compound, space group, functional, enthalpy of formation [eV/atom]
Sn4La5, C2/m, PBEsol, -0.8
CaAuAg3, I4mm, MACE-MPA-0 (machine-learned potential), -0.3
AlPtRuTi, I-4m2, r²SCAN+rVV10, -1.0
calcium nickel nitride, P4_2/mmc, r²SCAN+rVV10, -0.8